Formula, Space group, Functional, Electron density-of-states effective mass [m₀], Conduction-band effective DOS at room temperature [per cm³], Energy difference from the first conduction band to the next with the same spin [eV], Absolute energy difference between the majority- and minority-spin conduction band edges [eV], m_h* (DOS) [m₀], N_v at room temperature [per cm³]
Tl₃Ce₂YSe₆, C2/m, r²SCAN+rVV10, 11, 9.3e+20, 0.00, 0.35, 15, 1.4e+21